Within GFN1-xTB (tight binding), B$_{2}$NP in P-4m2, #115 is found to have a computed direct gap E$_{g}$,dir of 3.322 eV. rock-salt SrO (at 6 GPa) was studied in GW (G0W0@PBE), where its computed direct gap E$_{g}$,dir equals 4.929 eV. In the lab, SrO (NaCl structure, Fm-3m) at ambient pressure shows a smallest direct gap of 5.79 eV (2 K, at X).